Relaxed structures from a DFT study of interstitial H in amorphous In-Mg-Zn oxide (In:Mg:Zn = 3:1:2)

They can include metastable forms and reference structures, such as a clean host or a free molecule. Learned potentials proposed many of the starting structures, and made any amorphous part.

A periodic cell (HIn36Mg12O90Zn24, charge +1), relaxed in r2SCAN:
163
Lattice="12.7287 0 0 0 12.7287 0 0 0 12.7287" pbc="T T T"
O 11.35 2.621 0.211
O 1.161 10.555 0.328
O 7.175 11.061 0.331
O 3.012 6.308 0.563
In 5.2 7.191 0.702
In 1.962 8.376 0.742
O 10.514 9.362 0.651
O 10.105 6.668 0.839
Zn 8.484 9.546 0.764
In 2.53 12.169 0.82
Zn 11.978 5.835 0.904
Mg 9.42 12.337 0.89
O 4.157 9.096 0.961
O 11.455 12.38 1.007
O 0.954 3.972 1.056
In 8.127 6.051 1.113
O 0.03 7.612 1.108
Zn 12.018 10.465 1.06
O 8.423 3.985 1.383
O 7.256 8.013 1.364
Zn 2.087 2.325 1.5
O 5.25 1.674 1.693
O 9.023 1.311 1.762
In 4.938 3.891 1.826
Zn 12.133 3.062 1.967
Mg 2.13 5.25 2.099
O 1.473 0.617 2.192
Mg 11.011 8.065 2.205
O 8.912 11.013 2.218
O 5.311 5.908 2.279
Zn 7.037 11.473 2.304
O 11.44 4.805 2.507
In 7.316 2.232 2.568
O 3.058 3.542 2.632
O 2.309 8.62 2.808
O 3.493 11.672 2.775
In 12.453 12.618 2.923
Zn 9.631 4.435 2.992
In 4.051 9.655 3.018
O 11.871 10.613 3.101
Zn 4.834 0.429 3.164
O 6.08 10.02 3.246
O 7.81 6.077 3.367
In 7.398 8.274 3.439
O 6.82 0.31 3.49
Mg 10.005 1.506 3.456
O 11.894 1.896 3.454
O 6.026 3.481 3.56
O 9.467 8.46 3.561
O 1.403 5.918 3.772
O 8.893 2.96 3.991
H 8.569 6.026 4.011
O 11.901 7.531 4.015
In 9.915 10.566 3.966
Mg 5.915 5.398 4.176
Zn 12.087 5.53 4.179
Zn 3.598 2.805 4.411
In 1.139 8.045 4.351
O 9.924 0.034 4.739
In 2.422 11.841 4.713
O 3.827 0.84 4.809
O 9.9 5.498 4.889
O 6.055 7.897 4.988
O 0.477 12.631 4.952
O 4.112 4.65 5.084
O 8.043 10.528 5.099
Mg 0.258 1.906 5.175
O 3.853 10.115 5.192
In 7.861 0.097 5.357
In 10.335 7.612 5.388
O 1.127 9.963 5.355
O 1.897 2.868 5.488
In 2.07 5.01 5.522
In 5.946 10.124 5.47
In 8.574 3.979 5.795
Zn 12.267 11.014 5.849
O 10.688 9.802 5.89
O 6.852 5.085 6
O 12.628 5.184 6.05
O 6.139 12.154 6.208
O 1.912 7.386 6.343
O 8.479 1.985 6.585
O 11.802 2.334 6.678
Zn 5.156 4.222 6.672
O 8.667 7.735 6.717
In 4.413 0.352 6.84
In 10.349 0.864 6.761
In 6.582 7.206 6.892
In 2.46 9.574 6.94
O 2.628 11.848 6.94
In 8.781 9.934 7.004
Zn 11.39 4.186 7.154
Zn 0.254 6.67 7.262
O 4.528 2.421 7.422
Mg 2.537 2.725 7.361
O 6.592 9.432 7.432
O 8.835 12.055 7.38
O 11.22 7.407 7.465
O 11.801 12.085 7.543
O 4.995 6.016 7.573
O 2.414 4.655 7.655
O 9.458 4.491 7.757
In 3.109 6.644 8.148
In 1.063 12.232 8.343
Zn 7.067 12.366 8.315
In 9.293 6.557 8.383
O 3.713 8.698 8.356
O 1.458 1.577 8.488
O 0.856 10.001 8.498
In 11.729 9.066 8.629
Zn 5.242 10.08 8.641
O 5.109 12.084 8.581
Mg 12.238 2.112 8.845
O 10.329 1.384 8.916
O 9.818 9.835 8.897
In 8.634 2.828 8.971
O 1.123 6.652 9.031
O 12.022 4.073 9.079
Zn 1.121 4.659 9.131
O 7.287 6.867 9.053
O 7.218 1.343 9.24
Mg 5.478 2.243 9.184
Mg 5.754 5.656 9.333
In 10.172 12.019 9.284
O 6.433 3.901 9.591
O 8.069 11.661 9.993
O 4.025 6.305 10.139
O 10.133 6.631 10.221
O 1.994 12.049 10.262
Zn 3.998 12.111 10.282
O 4.191 1.406 10.367
Zn 8.442 9.937 10.404
O 4.588 10.235 10.441
Mg 2.151 1.539 10.543
Zn 10.776 4.842 10.455
Mg 3.872 8.361 10.476
O 11.833 11.651 10.557
O 2.009 3.82 10.687
O 12.118 8.706 10.674
O 0.132 1.777 10.767
O 9.285 3.644 10.834
Zn 0.621 7.135 10.844
In 0.897 10.322 10.88
Zn 7.712 0.561 11.028
Zn 7.216 7.31 10.984
O 2.053 8.467 11.331
Zn 6.709 3.916 11.528
In 3.343 5.059 11.638
O 5.55 8.148 11.617
O 8.529 8.599 11.607
O 12.328 5.577 11.668
O 9.528 0.546 11.836
In 11.653 0.583 11.893
In 0.245 3.555 11.854
In 10.54 7.891 11.86
O 7.008 2.024 12.129
O 6.868 5.769 12.181
In 4.797 1.498 12.38
In 5.426 10.234 12.355
O 4.763 3.77 12.451
O 4.345 12.067 12.498
O 2.571 1.431 12.589
In 9.21 2.579 12.682

A periodic cell (HIn36Mg12O90Zn24, charge +1), relaxed in HSE06:
163
Lattice="12.7287 0 0 0 12.7287 0 0 0 12.7287" pbc="T T T"
O 11.347 2.643 0.194
O 1.156 10.56 0.326
O 7.13 11.007 0.345
O 3.003 6.298 0.553
O 10.511 9.351 0.649
In 5.189 7.185 0.727
Zn 8.477 9.55 0.749
O 10.1 6.669 0.816
In 1.955 8.366 0.751
In 2.524 12.164 0.824
Zn 11.973 5.833 0.893
Mg 9.462 12.391 0.934
O 4.147 9.079 0.981
O 11.479 12.401 0.994
O 0.955 3.953 1.069
In 8.132 6.05 1.105
O 0.034 7.604 1.118
Zn 12.002 10.478 1.062
O 8.443 4 1.383
O 7.257 7.994 1.367
Zn 2.095 2.318 1.495
O 5.256 1.669 1.695
O 9.041 1.352 1.791
In 4.935 3.885 1.833
Zn 12.107 3.068 1.961
Mg 2.139 5.237 2.1
O 1.473 0.612 2.176
Mg 11.005 8.052 2.194
O 8.919 11.037 2.203
O 5.277 5.902 2.291
Zn 7.034 11.452 2.304
O 11.431 4.81 2.509
In 7.324 2.226 2.578
O 3.065 3.532 2.634
O 2.307 8.622 2.811
O 3.483 11.671 2.787
In 12.462 12.636 2.916
Zn 9.618 4.448 3.011
In 4.039 9.664 3.023
O 11.849 10.656 3.1
Zn 4.838 0.431 3.176
O 6.069 10.001 3.251
O 7.803 6.075 3.36
In 7.39 8.259 3.43
O 6.83 0.307 3.488
Mg 10.005 1.529 3.492
O 11.894 1.893 3.456
O 6.045 3.483 3.535
O 9.455 8.46 3.553
O 1.417 5.914 3.776
In 9.902 10.56 3.944
O 8.886 2.973 4.019
H 8.551 6.028 4.011
O 11.903 7.542 4.021
Mg 5.915 5.374 4.175
Zn 12.095 5.544 4.17
In 1.145 8.037 4.347
Zn 3.573 2.794 4.419
In 2.435 11.839 4.726
O 9.907 0.048 4.753
O 3.826 0.833 4.822
O 9.877 5.52 4.892
O 0.499 12.626 4.935
O 6.083 7.91 4.998
O 4.106 4.627 5.092
O 8.04 10.531 5.089
Mg 0.261 1.891 5.177
O 3.855 10.112 5.193
In 7.861 0.062 5.351
In 10.328 7.62 5.38
O 1.134 9.954 5.35
O 1.885 2.867 5.498
In 2.069 4.999 5.52
In 5.946 10.116 5.466
In 8.572 3.996 5.811
Zn 12.268 11.005 5.826
O 10.669 9.81 5.854
O 6.847 5.084 6.006
O 12.632 5.18 6.039
O 6.128 12.151 6.181
O 1.911 7.39 6.336
O 8.516 2.019 6.632
O 11.803 2.32 6.669
Zn 5.141 4.236 6.69
O 8.676 7.737 6.73
In 4.425 0.346 6.847
In 10.354 0.865 6.751
In 6.592 7.209 6.888
In 2.444 9.573 6.935
O 2.639 11.842 6.944
In 8.785 9.935 6.982
Zn 11.41 4.172 7.153
Zn 0.255 6.664 7.248
O 4.516 2.402 7.429
Mg 2.534 2.723 7.365
O 6.6 9.436 7.424
O 8.83 12.055 7.36
O 11.226 7.418 7.45
O 11.815 12.09 7.527
O 2.417 4.662 7.647
O 4.987 6.051 7.563
O 9.469 4.505 7.76
In 3.1 6.656 8.14
In 1.073 12.223 8.334
Zn 7.093 12.386 8.342
In 9.285 6.557 8.386
O 3.687 8.71 8.351
O 1.463 1.562 8.491
O 0.831 9.998 8.488
In 11.734 9.03 8.647
Zn 5.228 10.075 8.625
O 5.137 12.081 8.577
O 10.362 1.358 8.913
Mg 12.259 2.104 8.852
In 8.698 2.793 8.934
O 9.839 9.84 8.862
O 1.12 6.652 9.024
O 12.041 4.06 9.068
Zn 1.138 4.661 9.144
O 7.285 6.865 9.055
O 7.229 1.382 9.244
Mg 5.465 2.244 9.197
In 10.219 11.997 9.239
Mg 5.726 5.685 9.324
O 6.315 3.926 9.617
O 8.145 11.694 9.993
O 3.996 6.319 10.13
O 10.165 6.642 10.197
O 1.991 12.024 10.243
Zn 4.003 12.094 10.284
O 4.199 1.381 10.383
Zn 10.786 4.84 10.437
Zn 8.475 9.951 10.375
O 4.606 10.219 10.443
Mg 3.853 8.362 10.486
Mg 2.158 1.519 10.551
O 11.824 11.657 10.567
O 2.018 3.833 10.703
O 12.109 8.709 10.686
O 0.144 1.778 10.783
O 9.299 3.622 10.798
Zn 0.617 7.136 10.84
In 0.886 10.328 10.89
Zn 7.748 0.597 11.024
Zn 7.194 7.309 10.999
O 2.038 8.479 11.346
Zn 6.67 3.915 11.519
In 3.365 5.061 11.632
O 5.517 8.123 11.641
O 8.525 8.607 11.576
O 12.336 5.553 11.663
O 9.528 0.588 11.886
In 11.636 0.599 11.879
In 0.269 3.549 11.868
In 10.52 7.894 11.852
O 7.003 2.034 12.138
O 6.874 5.763 12.194
In 4.795 1.488 12.391
In 5.392 10.213 12.367
O 4.742 3.767 12.476
O 4.329 12.05 12.508
O 2.581 1.415 12.59
In 9.211 2.611 12.682

A periodic cell (HIn36Mg12O90Zn24, charge +1), relaxed in r2SCAN:
163
Lattice="12.7287 0 0 0 12.7287 0 0 0 12.7287" pbc="T T T"
O 7.161 11.13 0.226
O 11.538 2.542 0.29
O 1.14 10.539 0.343
O 3.228 6.144 0.584
O 10.185 6.526 0.734
In 5.362 7.359 0.656
In 1.989 8.468 0.738
O 8.025 3.874 0.767
Zn 11.968 5.645 0.809
O 10.688 9.172 0.756
Zn 8.566 9.557 0.75
O 4.145 9.132 0.925
In 8.182 5.972 1.031
In 2.443 12.188 0.969
O 11.519 12.367 1.02
Mg 9.521 12.459 0.995
O 0.787 4.126 1.103
Zn 12.016 10.467 1.16
O 0.376 7.181 1.294
O 7.403 8.031 1.299
Zn 2.11 2.35 1.599
O 9.212 1.467 1.805
In 4.512 4.58 1.759
O 4.361 1.441 1.902
Mg 1.762 5.611 1.971
Zn 12.091 3.147 2.087
O 8.937 10.996 2.127
In 7.36 2.342 2.227
Mg 11.057 7.841 2.244
Zn 7.019 11.408 2.208
O 1.423 0.657 2.303
H 4.832 2.217 2.286
O 5.315 6.347 2.486
O 2.845 3.757 2.652
O 11.306 4.872 2.66
O 2.25 8.71 2.796
O 3.425 11.567 2.873
O 5.808 3.453 2.95
In 4.075 9.57 3.038
In 12.356 12.707 3.012
O 7.932 5.89 3.146
O 6.819 0.402 3.195
O 6.122 9.92 3.174
O 11.856 10.683 3.181
Zn 4.863 0.18 3.41
In 7.413 7.999 3.382
Zn 9.56 4.924 3.5
Mg 9.946 1.734 3.598
O 11.864 1.976 3.555
O 9.482 8.364 3.584
O 1.511 6.032 3.837
O 8.715 3.177 3.899
In 9.877 10.492 3.928
Mg 6.083 5.213 4.049
O 11.93 7.513 4.072
Zn 12.274 5.529 4.199
Zn 3.45 2.759 4.287
In 1.174 8.091 4.404
O 9.882 0.062 4.665
O 3.692 0.864 4.841
In 2.365 11.787 4.759
O 4.217 4.508 5
O 6.169 7.875 5.025
O 0.441 12.644 5.033
O 8.058 10.573 5.084
In 7.772 0.056 5.178
O 3.845 9.964 5.207
Mg 0.238 1.922 5.253
O 10.115 5.336 5.419
In 10.36 7.575 5.445
O 1.108 9.978 5.418
In 5.968 10.023 5.406
O 1.879 2.89 5.505
In 2.208 5.01 5.495
O 5.886 12.133 5.646
Zn 12.206 11.008 5.831
In 8.503 3.841 5.912
O 6.841 5.021 5.908
O 10.658 9.782 5.886
O 0.093 5.184 6.037
O 8.313 1.8 6.394
O 2 7.425 6.385
O 11.63 2.356 6.61
In 10.231 0.823 6.734
Zn 5.16 4.182 6.659
In 4.469 0.36 6.785
O 8.696 7.709 6.769
Zn 11.303 4.283 6.9
In 6.625 7.156 6.912
In 2.501 9.547 6.973
In 8.776 9.931 7.004
O 2.691 11.806 6.973
Mg 2.593 2.711 7.341
Zn 0.334 6.655 7.265
O 6.627 9.435 7.415
O 8.769 12.029 7.417
O 4.599 2.404 7.483
O 11.284 7.37 7.473
O 2.549 4.649 7.637
O 5.101 5.925 7.641
O 11.748 12.091 7.554
O 9.253 4.366 7.89
In 3.209 6.631 8.157
In 1.039 12.23 8.26
O 1.404 1.585 8.386
In 9.313 6.465 8.379
O 3.798 8.689 8.375
O 0.855 9.996 8.519
O 5.295 12.14 8.463
Zn 7.211 12.474 8.498
Zn 5.303 10.122 8.61
Mg 12.159 2.178 8.712
In 11.744 9.012 8.659
O 12.034 4.157 8.825
O 10.268 1.384 8.878
O 9.854 9.843 8.893
Zn 1.146 4.628 9.037
O 1.224 6.63 9.027
O 7.334 6.843 9.096
Mg 5.49 2.241 9.307
In 8.652 2.837 9.257
In 10.209 12.028 9.298
Mg 5.846 5.605 9.445
O 7.243 1.37 9.531
O 6.416 3.86 9.961
O 8.158 11.683 10.117
O 4.111 6.358 10.159
O 10.233 6.638 10.165
O 1.947 12.088 10.192
Zn 3.96 12.176 10.171
Zn 10.994 4.875 10.337
O 4.102 1.391 10.376
Mg 3.916 8.425 10.447
Zn 8.521 9.929 10.396
O 4.545 10.366 10.369
Mg 2.059 1.51 10.452
O 0.034 1.822 10.646
O 2.054 3.795 10.595
O 11.813 11.607 10.619
O 12.186 8.674 10.703
Zn 0.713 7.107 10.826
O 9.561 3.694 10.9
In 0.912 10.342 10.866
Zn 7.23 7.399 10.979
O 2.106 8.474 11.347
Zn 7.612 0.379 11.392
In 3.407 5.027 11.534
O 5.617 8.352 11.545
O 12.464 5.505 11.57
O 8.624 8.611 11.625
In 10.586 7.848 11.83
O 9.559 0.615 11.905
In 11.731 0.559 11.896
In 0.408 3.458 11.898
Zn 6.67 3.834 11.911
O 6.686 5.93 12.236
In 5.357 10.369 12.313
In 4.569 1.499 12.456
O 6.707 1.679 12.542
O 4.163 12.094 12.55
O 2.288 1.521 12.561
O 4.687 3.723 12.56
In 9.483 2.62 12.676

A periodic cell (HIn36Mg12O90Zn24, charge +1), relaxed in HSE06:
163
Lattice="12.7287 0 0 0 12.7287 0 0 0 12.7287" pbc="T T T"
O 4.7 3.532 0.043
O 11.465 2.591 0.227
O 7.113 11.152 0.195
O 1.132 10.562 0.36
O 3.418 5.974 0.492
In 5.288 7.259 0.621
O 10.147 6.553 0.731
In 1.996 8.543 0.731
Zn 8.54 9.56 0.732
O 7.976 3.82 0.79
Zn 11.968 5.688 0.805
O 10.697 9.165 0.771
In 8.151 5.937 1.017
O 4.144 9.073 0.954
In 2.451 12.196 1.012
O 11.602 12.403 1.043
O 0.82 4.029 1.112
O 0.576 7.075 1.133
Mg 9.644 12.512 1.131
Zn 12.017 10.475 1.195
O 7.389 8.02 1.256
Zn 2.102 2.351 1.582
In 4.53 4.553 1.832
O 4.479 1.337 1.909
O 9.223 1.508 1.868
Mg 1.82 5.575 1.876
Zn 12.025 3.138 2.036
O 8.937 10.997 2.095
Zn 7.036 11.441 2.229
H 4.867 2.159 2.253
Mg 10.842 7.853 2.276
O 1.464 0.656 2.368
In 7.427 2.422 2.41
O 5.348 6.349 2.513
O 11.317 4.898 2.608
O 2.871 3.709 2.68
O 2.222 8.77 2.788
O 3.443 11.567 2.911
In 12.39 12.726 3.041
O 5.822 3.455 3.063
O 7.943 5.889 3.115
In 4.067 9.577 3.051
O 6.887 0.425 3.247
O 6.117 9.938 3.16
O 11.817 10.727 3.203
In 7.341 7.97 3.324
Zn 4.908 0.182 3.485
O 11.877 1.99 3.55
Zn 9.592 4.976 3.493
O 9.4 8.386 3.609
Mg 9.972 1.745 3.67
O 1.52 6.039 3.774
O 8.781 3.23 3.92
In 9.846 10.503 3.927
O 11.891 7.539 4.011
Mg 6.061 5.235 4.099
Zn 12.295 5.561 4.138
Zn 3.466 2.768 4.318
In 1.152 8.086 4.357
O 9.922 0.024 4.65
In 2.381 11.816 4.76
O 3.697 0.874 4.878
O 4.199 4.558 5.015
O 6.195 7.894 5.02
O 0.46 12.654 5.047
O 8.055 10.615 5.096
In 7.802 0.065 5.226
Mg 0.267 1.937 5.233
O 3.875 9.951 5.206
O 10.101 5.387 5.394
In 10.344 7.585 5.445
O 1.126 9.975 5.374
In 5.982 10.042 5.393
O 1.875 2.926 5.506
In 2.193 5.037 5.466
O 5.891 12.164 5.638
Zn 12.216 10.968 5.788
In 8.527 3.886 5.914
O 6.843 5.016 5.946
O 10.633 9.771 5.861
O 0.075 5.204 5.987
O 8.491 1.819 6.295
O 1.966 7.432 6.351
O 11.679 2.345 6.612
In 10.333 0.773 6.69
Zn 5.112 4.222 6.681
In 4.478 0.381 6.807
O 8.694 7.718 6.798
Zn 11.353 4.271 6.914
In 6.628 7.177 6.902
In 2.494 9.546 6.927
In 8.775 9.955 6.995
O 2.707 11.793 6.96
Mg 2.546 2.747 7.344
Zn 0.322 6.64 7.254
O 6.643 9.439 7.4
O 8.789 12.06 7.428
O 4.519 2.429 7.468
O 11.272 7.373 7.472
O 11.776 12.05 7.526
O 2.503 4.696 7.624
O 5.065 6.002 7.609
O 9.338 4.388 7.861
In 3.156 6.673 8.154
In 1.063 12.206 8.235
O 3.768 8.731 8.342
O 1.42 1.552 8.386
In 9.309 6.473 8.385
O 0.826 9.985 8.496
O 5.329 12.153 8.454
Zn 7.23 12.656 8.542
Zn 5.295 10.143 8.571
Mg 12.246 2.172 8.724
In 11.758 8.966 8.683
O 10.398 1.321 8.872
O 12.057 4.138 8.859
O 9.869 9.847 8.873
O 1.167 6.664 9.031
O 7.163 1.763 9.086
In 8.893 2.743 9.136
Zn 1.172 4.666 9.116
O 7.327 6.782 9.113
Mg 5.338 2.33 9.318
In 10.268 11.983 9.253
Mg 5.718 5.727 9.432
O 3.987 6.448 10.136
O 8.182 11.785 10.095
Zn 3.956 12.129 10.149
O 10.19 6.632 10.185
O 1.937 12.046 10.166
O 5.536 4.028 10.259
Zn 8.5 9.99 10.322
O 4.079 1.313 10.393
Zn 10.963 4.864 10.357
Mg 3.884 8.442 10.432
O 4.599 10.348 10.366
Mg 2.065 1.464 10.486
O 2.095 3.773 10.622
O 11.8 11.615 10.643
O 0.065 1.817 10.682
O 12.165 8.667 10.723
O 9.485 3.661 10.864
Zn 0.741 7.106 10.88
In 0.888 10.351 10.873
Zn 7.242 7.388 11.008
O 2.09 8.551 11.345
In 3.74 4.791 11.383
O 12.431 5.476 11.574
O 5.596 8.311 11.555
O 8.613 8.686 11.578
Zn 7.624 0.046 11.703
In 10.549 7.872 11.824
In 11.72 0.577 11.903
In 0.433 3.48 11.895
O 9.565 0.557 12.012
Zn 6.573 3.731 11.968
O 6.698 5.887 12.23
O 6.72 1.622 12.291
In 5.318 10.295 12.334
In 4.598 1.392 12.464
O 2.315 1.42 12.595
In 9.398 2.576 12.65
O 4.162 12.01 12.599

A periodic cell (HIn36Mg12O90Zn24, charge -1), relaxed in r2SCAN:
163
Lattice="12.7287 0 0 0 12.7287 0 0 0 12.7287" pbc="T T T"
O 11.345 2.641 0.27
O 1.128 10.562 0.31
O 7.118 11.022 0.325
O 2.999 6.317 0.549
In 5.231 7.193 0.685
In 1.956 8.379 0.732
O 10.539 9.323 0.66
Zn 8.474 9.529 0.722
O 10.084 6.596 0.768
O 7.811 3.801 0.924
Zn 11.989 5.822 0.893
In 2.471 12.155 0.873
In 8.105 5.928 1.045
O 4.141 9.072 0.994
Mg 9.452 12.368 0.97
O 11.487 12.405 1.029
O 0.009 7.61 1.058
Zn 12.014 10.466 1.099
O 0.901 4.028 1.163
O 7.281 7.974 1.308
Zn 2.033 2.311 1.609
O 5.205 1.674 1.677
O 9.087 1.364 1.815
In 4.947 3.883 1.818
Zn 11.996 3.211 2.025
Mg 2.192 5.297 2.139
Mg 10.97 7.973 2.171
O 8.919 10.967 2.19
O 5.246 5.909 2.297
Zn 7.014 11.347 2.294
O 1.512 0.565 2.381
In 7.329 2.266 2.529
O 3.061 3.555 2.641
O 11.361 4.953 2.607
O 2.23 8.682 2.799
O 3.555 11.651 2.765
In 12.353 12.713 2.99
Zn 4.888 0.394 3.113
In 4.029 9.62 3.073
O 11.883 10.659 3.124
O 7.932 5.937 3.179
O 6.105 9.88 3.253
O 6.86 0.268 3.392
Zn 9.601 5.004 3.438
In 7.456 8.052 3.394
Mg 9.99 1.68 3.542
O 11.887 2.018 3.485
O 5.996 3.414 3.567
O 9.498 8.398 3.593
O 1.539 6.026 3.822
O 8.904 3.208 3.857
In 9.938 10.494 3.941
O 11.881 7.502 3.969
Mg 6.024 5.351 4.149
Zn 12.342 5.557 4.179
Zn 3.716 2.803 4.396
In 1.029 8.244 4.379
O 9.997 0.013 4.628
In 2.36 12.049 4.6
O 3.906 0.844 4.769
O 0.4 0.082 5.001
O 6.148 7.746 4.985
O 4.252 4.58 5.099
O 1.248 10.296 5.133
O 8.105 10.479 5.081
Mg 0.26 2.061 5.197
O 3.917 9.986 5.236
In 7.891 12.717 5.242
O 10.175 5.352 5.356
In 10.396 7.538 5.445
O 1.991 2.872 5.48
In 5.997 9.987 5.451
In 2.26 5.032 5.563
In 8.558 3.878 5.833
Zn 12.3 11.093 5.781
O 10.791 9.75 5.925
O 6.903 5.042 5.98
O 0.123 5.14 6.043
O 6.179 12.052 6.144
H 2.922 6.755 6.245
O 8.469 1.824 6.288
O 0.949 8.152 6.502
O 11.715 2.412 6.637
In 10.345 0.86 6.706
Zn 5.231 4.165 6.718
O 8.696 7.706 6.727
In 4.5 0.309 6.792
In 6.638 7.117 6.923
In 2.427 9.665 6.887
O 2.655 11.939 6.894
Zn 11.3 4.308 6.968
In 8.824 9.88 6.99
Zn 0.271 6.556 7.334
O 8.888 12.005 7.318
O 4.609 2.353 7.442
Mg 2.61 2.665 7.355
O 6.624 9.378 7.437
O 11.17 7.24 7.55
O 11.815 12.121 7.515
O 5.159 5.878 7.716
O 9.325 4.39 7.845
O 2.545 4.539 7.759
In 3.233 6.574 8.121
Zn 7.129 12.336 8.238
O 3.692 8.694 8.308
In 1.087 12.309 8.304
In 9.311 6.493 8.425
In 11.875 9.031 8.373
O 1.399 1.642 8.476
O 0.895 10.146 8.541
Zn 5.228 10.057 8.602
O 5.166 12.066 8.56
Mg 12.169 2.204 8.782
O 9.948 9.808 8.821
O 10.299 1.383 8.874
O 12.015 4.17 8.948
O 1.246 6.579 9.032
Zn 1.166 4.572 9.116
O 7.332 6.883 9.1
O 7.257 1.304 9.153
In 8.604 2.856 9.157
In 10.246 11.996 9.201
Mg 5.512 2.193 9.252
Mg 5.866 5.61 9.508
O 6.515 3.828 9.766
O 8.151 11.612 9.922
O 4.069 6.313 10.164
Zn 3.954 12.117 10.225
O 10.06 6.549 10.31
Zn 8.589 9.882 10.289
O 1.951 12.121 10.264
O 4.114 1.397 10.36
Zn 10.876 4.832 10.436
Mg 3.848 8.373 10.436
O 4.533 10.259 10.403
O 12.126 8.672 10.526
Mg 2.087 1.544 10.555
O 11.794 11.652 10.605
O 0.049 1.839 10.745
O 2.003 3.786 10.743
Zn 0.654 7.141 10.784
In 0.855 10.341 10.836
O 9.426 3.61 10.913
Zn 7.69 0.407 11.004
Zn 7.224 7.403 11.008
O 2.045 8.496 11.322
In 3.34 5.069 11.631
O 5.528 8.215 11.599
O 8.588 8.637 11.589
O 12.39 5.562 11.657
Zn 6.693 3.837 11.757
In 10.597 7.883 11.826
O 9.507 0.528 11.89
In 11.633 0.592 11.889
In 0.277 3.539 11.943
O 6.862 1.776 12.012
O 6.741 5.851 12.13
In 5.352 10.245 12.344
In 4.735 1.447 12.378
O 4.717 3.737 12.456
O 4.248 12.051 12.5
O 2.434 1.422 12.655
In 9.21 2.521 12.69

A periodic cell (HIn36Mg12O90Zn24, charge -1), relaxed in HSE06:
163
Lattice="12.7287 0 0 0 12.7287 0 0 0 12.7287" pbc="T T T"
O 11.365 2.652 0.269
O 1.125 10.566 0.304
O 7.08 10.977 0.332
O 2.993 6.306 0.54
In 5.233 7.185 0.702
In 1.958 8.364 0.737
O 10.531 9.303 0.672
Zn 8.461 9.528 0.722
O 10.078 6.58 0.762
O 7.853 3.796 0.916
Zn 11.997 5.822 0.895
In 2.465 12.155 0.864
O 4.141 9.056 1.003
Mg 9.488 12.409 0.998
O 11.504 12.412 1.004
In 8.102 5.921 1.056
O 0.021 7.603 1.083
Zn 11.999 10.468 1.101
O 0.902 4.021 1.161
O 7.277 7.961 1.322
Zn 2.035 2.311 1.571
O 5.185 1.667 1.672
O 9.113 1.393 1.833
In 4.934 3.862 1.826
Zn 11.994 3.218 2.035
Mg 2.199 5.281 2.135
Mg 10.968 7.963 2.177
O 8.922 10.992 2.173
O 1.491 0.578 2.312
O 5.236 5.889 2.29
Zn 7.015 11.345 2.293
In 7.349 2.265 2.513
O 3.056 3.537 2.634
O 11.367 4.96 2.619
O 2.243 8.693 2.791
O 3.527 11.659 2.773
In 12.375 12.724 2.972
Zn 4.875 0.41 3.13
In 4.03 9.642 3.062
O 11.855 10.702 3.118
O 7.938 5.939 3.173
O 6.096 9.879 3.254
O 6.858 0.279 3.381
In 7.454 8.042 3.396
O 11.89 2.004 3.484
O 6.035 3.415 3.526
Zn 9.61 5.008 3.466
Mg 9.995 1.688 3.572
O 9.489 8.404 3.593
O 1.555 6.01 3.815
O 8.917 3.216 3.881
In 9.917 10.507 3.926
O 11.888 7.522 3.982
Mg 6.034 5.312 4.13
Zn 12.357 5.578 4.182
Zn 3.634 2.774 4.403
In 1.056 8.228 4.353
In 2.377 11.995 4.639
O 9.97 0.029 4.65
O 3.878 0.825 4.791
O 0.435 0.071 4.972
O 6.17 7.777 4.996
O 4.245 4.525 5.084
O 1.229 10.278 5.149
O 8.091 10.505 5.073
In 7.873 0.004 5.237
Mg 0.255 2.033 5.203
O 3.913 10.011 5.224
O 10.166 5.381 5.381
In 10.399 7.568 5.445
In 5.994 10.001 5.443
O 1.956 2.883 5.503
In 2.266 5.039 5.57
In 8.553 3.884 5.842
Zn 12.282 11.093 5.769
O 10.749 9.774 5.876
O 6.901 5.043 5.967
O 0.13 5.16 6.046
O 6.161 12.067 6.122
H 3.022 6.69 6.236
O 8.453 1.833 6.286
O 1.119 8.063 6.426
O 11.697 2.404 6.62
In 10.319 0.873 6.707
Zn 5.217 4.171 6.71
O 8.705 7.714 6.739
In 4.495 0.303 6.809
In 6.646 7.121 6.912
In 2.421 9.648 6.886
O 2.656 11.91 6.925
Zn 11.32 4.306 6.957
In 8.821 9.895 6.966
Zn 0.28 6.597 7.321
O 8.879 12.008 7.322
Mg 2.597 2.664 7.366
O 6.627 9.385 7.421
O 4.596 2.337 7.453
O 11.191 7.302 7.545
O 11.81 12.14 7.502
O 5.173 5.89 7.708
O 9.311 4.4 7.849
O 2.549 4.535 7.768
In 3.237 6.568 8.115
O 3.682 8.689 8.307
In 1.07 12.286 8.301
Zn 7.139 12.354 8.259
In 9.311 6.497 8.41
O 1.389 1.617 8.472
In 11.823 9.017 8.515
O 0.844 10.111 8.536
Zn 5.217 10.046 8.59
O 5.182 12.055 8.556
Mg 12.168 2.198 8.777
O 9.923 9.829 8.814
O 10.294 1.389 8.868
O 12.022 4.161 8.935
O 1.246 6.59 9.033
Zn 1.168 4.584 9.122
O 7.342 6.876 9.102
O 7.265 1.331 9.157
In 8.603 2.877 9.165
In 10.247 12.01 9.177
Mg 5.51 2.195 9.263
Mg 5.869 5.608 9.489
O 6.508 3.834 9.771
O 8.187 11.645 9.942
O 4.07 6.3 10.155
O 1.945 12.09 10.241
Zn 3.957 12.1 10.223
O 10.124 6.587 10.258
Zn 8.587 9.905 10.297
O 4.113 1.38 10.355
Zn 10.886 4.843 10.419
Mg 3.842 8.361 10.44
O 4.545 10.242 10.405
Mg 2.087 1.53 10.545
O 12.121 8.681 10.606
O 11.786 11.659 10.582
O 0.052 1.839 10.752
O 2.005 3.803 10.754
Zn 0.656 7.135 10.794
O 9.439 3.616 10.906
In 0.863 10.343 10.853
Zn 7.708 0.443 11.012
Zn 7.204 7.395 11.017
O 2.044 8.499 11.334
In 3.359 5.066 11.629
O 5.506 8.192 11.616
O 8.579 8.636 11.575
O 12.392 5.543 11.659
Zn 6.683 3.83 11.768
In 10.563 7.87 11.846
O 9.512 0.57 11.92
In 11.63 0.589 11.871
In 0.293 3.535 11.945
O 6.821 1.776 12.011
O 6.752 5.847 12.154
In 5.325 10.225 12.35
In 4.721 1.436 12.376
O 4.709 3.739 12.47
O 4.231 12.034 12.499
O 2.449 1.415 12.625
In 9.258 2.554 12.7
